reaction Rh(MeCp)(chd)* → Rh(cyclo[CH2CHCHCHCHCH])(MeCp)* + H* on Rh(111) precovered with 10.2 H per nm², 1.57 nm² cell, chd: 1,3-cyclohexadiene
functional: harmonic transition-state theory on optB88-vdW//rev-vdW-DF2
remark: the same calculation in rev-vdW-DF2 missed its lab check on clean surfaces' barriers; may be too fast, as any rise to the separated fragments isn't counted
log10 of the rate constant of the forward reaction in s⁻¹ at 200 °C: 5.7
log10 of the rate constant of the forward reaction in s⁻¹ at 300 °C: 6.9
log10 of the rate constant of the forward reaction in s⁻¹ at 400 °C: 7.8

OCFO* → CFO* + O* on Ir(100)
functional: harmonic transition-state theory on r²SCAN+rVV10//rev-vdW-DF2
remark: the same calculation in rev-vdW-DF2 missed its lab check on barriers
log10 of the rate constant of the forward reaction in s⁻¹ at 200 °C: 5.2
log10 of the rate constant of the forward reaction in s⁻¹ at 300 °C: 6.4
log10 of the rate constant of the forward reaction in s⁻¹ at 400 °C: 7.2
base-10 logarithm of the per-site reverse rate constant in s⁻¹ at 300 °C and unit coverages: 6.2

reaction AlH3(N(CH3)3)* → AlH3* + N(CH3)3* on Mo(110) precovered with 2.9 (CH3)3CN per nm², 1.75 nm² surface supercell
functional: harmonic transition-state theory on r²SCAN+rVV10//rev-vdW-DF2
remark: the same calculation in rev-vdW-DF2 missed its lab check on clean surfaces' barriers; it may split as it lands; only an estimate, as no saddle converged; may be too fast, as any rise to the separated fragments isn't counted
log10 of the rate constant of the forward reaction in s⁻¹ at 200 °C: 1.2
log10 of the rate constant of the forward reaction in s⁻¹ at 300 °C: 3.6
log10 of the rate constant of the forward reaction in s⁻¹ at 400 °C: 5.4

reaction Al(N(CH3)2)2(Cp)* → Al(N(CH3)2)(Cp)* + N(CH3)2* on Al/Cu-terminated θ-CuAl2(101)
functional: harmonic transition-state theory on rev-vdW-DF2
remark: this method missed its lab check on barriers; the surface itself rearranges
log10 of the rate constant of the forward reaction in s⁻¹ at 200 °C: 9.7
log10 of the rate constant of the forward reaction in s⁻¹ at 300 °C: 10.4
log10 of the rate constant of the forward reaction in s⁻¹ at 400 °C: 10.9

Si<sub>2</sub>Cl<sub>6</sub>* → SiCl<sub>2</sub>SiCl<sub>3</sub>* + Cl* on Si-terminated C54-TiSi<sub>2</sub>(111) with preadsorbed CH<sub>3</sub>CH(CH<sub>3</sub>)O at 3.7 nm⁻², 1.36 nm² surface supercell
functional: harmonic transition-state theory on RPBE//rev-vdW-DF2
remark: the surface itself rearranges; the barrier may be too low, as DFT didn't follow the whole path; may be too fast, as any rise to the separated fragments isn't counted; the reactant is unbound in this method, so this means little
log10 of the rate constant of the forward reaction in s⁻¹ at 200 °C: 1.2
log10 of the rate constant of the forward reaction in s⁻¹ at 300 °C: 3.3
log10 of the rate constant of the forward reaction in s⁻¹ at 400 °C: 4.8

CH<sub>3</sub>CH(CH<sub>3</sub>)OH* → CH<sub>3</sub>CH(CH<sub>3</sub>)O* + H* on Ru(0001) precovered with 5.9 CH<sub>3</sub>/nm², 1.02 nm² surface supercell
functional: harmonic transition-state theory on rev-vdW-DF2
remark: this method missed its lab check on clean surfaces' barriers; may be too fast, as any rise to the separated fragments isn't counted
log10 of the rate constant of the forward reaction in s⁻¹ at 200 °C: 8.9
log10 of the rate constant of the forward reaction in s⁻¹ at 300 °C: 9.6
log10 of the rate constant of the forward reaction in s⁻¹ at 400 °C: 10.1

reaction Al(CH3CH(CH2)CH3)3* → Al(CH3CH(CH2)CH3)2* + CH3CH(CH2)CH3* on Al/Ni-terminated NiAl(110) precovered with 1.2 iPr-amd per nm², 1.64 nm² cell, iPr-amd: N,N'-diisopropylacetamidinate
functional: harmonic transition-state theory on r²SCAN+rVV10//rev-vdW-DF2
remark: the same calculation in rev-vdW-DF2 missed its lab check on clean surfaces' barriers; it may split as it lands; getting through the layer probably has a higher barrier; may be too fast, as any rise to the separated fragments isn't counted
log10 of the rate constant of the forward reaction in s⁻¹ at 200 °C: 7.3
log10 of the rate constant of the forward reaction in s⁻¹ at 300 °C: 7.7
log10 of the rate constant of the forward reaction in s⁻¹ at 400 °C: 8.1

dissociation step *CH<sub>3</sub>N(CH)CH → *CH<sub>3</sub>NCH + *CH on the (110) facet of RuAl terminated by both Al and Ru
functional: harmonic transition-state theory on optB88-vdW//rev-vdW-DF2
remark: the same calculation in rev-vdW-DF2 missed its lab check on barriers
log10 of the rate constant of the forward reaction in s⁻¹ at 200 °C: 7.8
log10 of the rate constant of the forward reaction in s⁻¹ at 300 °C: 8.7
log10 of the rate constant of the forward reaction in s⁻¹ at 400 °C: 9.4
base-10 logarithm of the per-site reverse rate constant in s⁻¹ at 300 °C and unit coverages: -1.4

Si<sub>2</sub>Cl<sub>6</sub>* → 2 SiCl<sub>3</sub>* on Cl-precovered, Si-terminated NbSi<sub>2</sub>(10-12) (7.8 Cl nm⁻²), 1.53 nm² surface supercell
functional: harmonic transition-state theory on rev-vdW-DF2
remark: this method missed its lab check on clean surfaces' barriers; the surface itself rearranges; the layer rearranges into a lower form than its reference; counts from the reactant's rearranged layer; the top may be too high, as its layer is in a higher form than the reactant's; only an estimate, as no saddle converged; may be too fast, as any rise to the separated fragments isn't counted
log10 of the rate constant of the forward reaction in s⁻¹ at 200 °C: -30.3
log10 of the rate constant of the forward reaction in s⁻¹ at 300 °C: -22.5
log10 of the rate constant of the forward reaction in s⁻¹ at 400 °C: -17.0

the reaction TaCl5* → TaCl4* + Cl* on Al-terminated Al3Ta(110) precovered with 17.2 Al per nm², 1.4 nm² cell
functional: harmonic transition-state theory on r²SCAN+rVV10//rev-vdW-DF2
remark: the same calculation in rev-vdW-DF2 missed its lab check on clean surfaces' barriers; an adsorbed state may be short-lived; no saddle was found on the path; may be too fast, as any rise to the separated fragments isn't counted
log10 of the rate constant of the forward reaction in s⁻¹ at 200 °C: 11.3
log10 of the rate constant of the forward reaction in s⁻¹ at 300 °C: 11.7
log10 of the rate constant of the forward reaction in s⁻¹ at 400 °C: 12.0

reaction TaH(NH2)Cp2* → Ta(NH2)Cp2* + H* on N-terminated ε-TaN(10-11)
functional: harmonic transition-state theory on RPBE//rev-vdW-DF2
remark: an adsorbate's ring lies on the surface, and has nearly left its metal
log10 of the rate constant of the forward reaction in s⁻¹ at 200 °C: 11.1
log10 of the rate constant of the forward reaction in s⁻¹ at 300 °C: 11.6
log10 of the rate constant of the forward reaction in s⁻¹ at 400 °C: 12.0

reaction Al(N(CH3)2)2* → Al(N(CH3)2)* + N(CH3)2* on Al/Cu-terminated η2-CuAl(001) (axes b < c < a)
functional: harmonic transition-state theory on RPBE//rev-vdW-DF2
remark: the barrier may be too low, as DFT didn't follow the whole path
log10 of the rate constant of the forward reaction in s⁻¹ at 200 °C: 2.1
log10 of the rate constant of the forward reaction in s⁻¹ at 300 °C: 4.1
log10 of the rate constant of the forward reaction in s⁻¹ at 400 °C: 5.5
base-10 logarithm of the per-site reverse rate constant in s⁻¹ at 300 °C and unit coverages: 6.7

the reaction ZrF4* + SiCl3* → ZrF3* + SiCl3F* on Si-terminated ZrSi2(021) (axes c < a < b)
functional: harmonic transition-state theory on rev-vdW-DF2
remark: this method missed its lab check on barriers; further bonds break past the saddle
200 °C forward rate constant per site at unit coverages, log10(k/s⁻¹): 1.3
300 °C forward rate constant per site at unit coverages, log10(k/s⁻¹): 3.4
400 °C forward rate constant per site at unit coverages, log10(k/s⁻¹): 4.9
base-10 logarithm of the per-site reverse rate constant in s⁻¹ at 300 °C and unit coverages: 10.3

the reaction dmap* → CH3CHCH2N(CH3)CH3* + O* on Ni/Si-terminated NiSi(010) (axes b < a < c), dmap: 1-dimethylamino-2-propoxide
functional: harmonic transition-state theory on RPBE//rev-vdW-DF2
log10 of the rate constant of the forward reaction in s⁻¹ at 200 °C: 0.4
log10 of the rate constant of the forward reaction in s⁻¹ at 300 °C: 2.8
log10 of the rate constant of the forward reaction in s⁻¹ at 400 °C: 4.4
base-10 logarithm of the per-site reverse rate constant in s⁻¹ at 300 °C and unit coverages: -7.3